- Ti4Mo (I4/m), (100) surface, 10.7 Å film: DFT-PBEsol surface energy per unit area 2.46 J m⁻²